First-principles data

DFT (r2SCAN) predicts that a small hole polaron in tetragonal Mg6CdZnO8 (P4/mmm) (remark: no self-trapped carrier was found) has an energy gain upon self-trapping of 0.00 eV. DFT (r2SCAN) gives a small hole polaron in α-Si3N4 an energy gain upon self-trapping of 0.29 eV, a level energy relative to the VBM (E − E_VBM) of 0.86 eV and a lattice distortion energy of 0.57 eV.